Calculated properties

According to PET-OMAD-S (machine-learned potential), tetragonal CdInGaTe4 [I-4, No. 82] has an elastic stiffness coefficient c44 of 21.51 GPa, a maximum zone-centre vibrational frequency of the computational cell of 208.4 1/cm, a mixing energy relative to CdIn2Te4 and CdGa2Te4 in the I-4 structure of -4.028 meV/atom, a Poisson's ratio ν_H in the Hill approximation of 0.244, a longitudinal wave speed c_L in a polycrystal of 2.894 km s⁻¹ and a polycrystalline transverse sound velocity of 1.683 km s⁻¹.
According to DFT-PBE, TaMo [Pm-3m] (on the lattice of WMo) has an elastic stiffness coefficient c44 of 82.10 GPa, a Poisson's ratio ν_H in the Hill approximation of 0.344, a longitudinal wave speed c_L in a polycrystal of 5.359 km s⁻¹, a polycrystalline transverse sound velocity of 2.613 km s⁻¹ and a θ_D^el of 347.8 K.
At the revPBE level, CaF2-type PtGa2 shows an elastic stiffness coefficient c44 of 24.23 GPa, a Poisson's ratio ν_H in the Hill approximation of 0.406, a longitudinal wave speed c_L in a polycrystal of 3.613 km s⁻¹, a polycrystalline transverse sound velocity of 1.440 km s⁻¹ and a θ_D^el of 183.3 K.
At the DFT-PBEsol level, bcc K (at p = 2 GPa) shows an elastic stiffness coefficient c44 of 4.68 GPa and a Poisson's ratio ν_H in the Hill approximation of 0.394. In the lab, K (bcc, Im-3m) at ambient pressure shows a Poisson's ratio of 0.35 (298 K, annealed). In the lab, K (cubic, Im-3m) at ambient pressure shows a C44 of 1.88 GPa (single crystal, 295 K).
At the DFT-PBEsol level, TiCu2Ga [Fm-3m] shows an elastic stiffness coefficient c44 of 100.6 GPa and a Poisson's ratio ν_H in the Hill approximation of 0.349.
According to DFT-PBEsol, rock-salt CaSe [Fm-3m] has an elastic stiffness coefficient c44 of 27.31 GPa, a Poisson's ratio ν_H in the Hill approximation of 0.227, a longitudinal wave speed c_L in a polycrystal of 5.023 km s⁻¹, a polycrystalline transverse sound velocity of 2.984 km s⁻¹ and a θ_D^el of 335.4 K.
At the PET-OMat-S (machine-learned potential) level, hcp Cd [P63/mmc, No. 194] shows an elastic stiffness coefficient c44 of 7.92 GPa, a Poisson's ratio ν_H in the Hill approximation of 0.408, a longitudinal wave speed c_L in a polycrystal of 2.513 km s⁻¹, a polycrystalline transverse sound velocity of 0.989 km s⁻¹ and a θ_D^el of 117.9 K. Experiment gives it a C44 of 19.6 GPa, a Poisson's ratio of 0.3 (293 K, isotropic solid), a longitudinal speed of sound of 2800 m/s (typical value), a transverse speed of sound of 1.5 km/s (293 K, isotropic solid) and a Debye temperature of 168 K (calorimetric, fitted to heat capacity curve).
At the DFT-PBEsol level, ScRh [R-3m] shows an elastic stiffness coefficient c44 of 61.21 GPa, a Poisson's ratio ν_H in the Hill approximation of 0.323, a longitudinal wave speed c_L in a polycrystal of 5.588 km s⁻¹, a polycrystalline transverse sound velocity of 2.855 km s⁻¹ and a θ_D^el of 376.4 K. Experimentally, ScRh (CsCl type, Pm-3m) has a Debye temperature of 409 K (calorimetric, extrapolated to 0 K).
At the DFT-PBE level, rhombohedral ordered Hg0.5Zn0.5S0.5Se0.5 [R3m, No. 160] shows an elastic stiffness coefficient c44 of 17.99 GPa, a Poisson's ratio ν_H in the Hill approximation of 0.334, a longitudinal wave speed c_L in a polycrystal of 3.519 km s⁻¹, a polycrystalline transverse sound velocity of 1.756 km s⁻¹ and a θ_D^el of 200.2 K.
At the PET-OMAD-S (machine-learned potential) level, trigonal SrAlGeH [P3m1, No. 156] shows an elastic stiffness coefficient c44 of 40.20 GPa, a maximum zone-centre vibrational frequency of the computational cell of 1212 1/cm, a Poisson's ratio ν_H in the Hill approximation of 0.202, a longitudinal wave speed c_L in a polycrystal of 4.908 km s⁻¹, a polycrystalline transverse sound velocity of 3.001 km s⁻¹ and a θ_D^el of 371.4 K.
At the PET-MAD-S 1.6 (machine-learned potential) level, hexagonal CsSnAs [P63mc, No. 186] shows an elastic stiffness coefficient c44 of 16.36 GPa, a Poisson's ratio ν_H in the Hill approximation of 0.240, a longitudinal wave speed c_L in a polycrystal of 2.898 km s⁻¹, a polycrystalline transverse sound velocity of 1.696 km s⁻¹ and a θ_D^el of 169.3 K.
According to SevenNet-l3i5 (machine-learned potential), tetragonal Ti2VCN2 [I4mm, No. 107] has an elastic stiffness coefficient c44 of 116.7 GPa, a Poisson's ratio ν_H in the Hill approximation of 0.270, a longitudinal wave speed c_L in a polycrystal of 9.131 km s⁻¹, a polycrystalline transverse sound velocity of 5.128 km s⁻¹ and a θ_D^el of 801.6 K.